antipolar Pbca-ZrO₂ with 6.25% of the host cations replaced by strontium and 3.12% of the oxygen sites left vacant to compensate, Zr₃₀Sr₂O₆₂ SQS supercell, one configuration, matched to the polar phase's (001) plane at 0% biaxial strain, own lowest-energy orientation / r2SCAN+rVV10 / mean net Bader charge of Sr 1.61 e / mean net Bader charge of Zr 2.68 e / mean net Bader charge of O -1.35 e